Calculated properties

r²SCAN run on RuAl5 (No. 167) finished: density of states within about 0.4 eV of the Fermi level = 0.420 states/eV per atom
PET-OMat-S (machine-learned potential) run on PtNiGe2 (Pmc21), -2.4% biaxial strain in the (001) plane, other dimensions held finished: energy relative to the unstrained cell = 16.42 meV/atom, mean in-plane stress, positive in tension = -7.721 GPa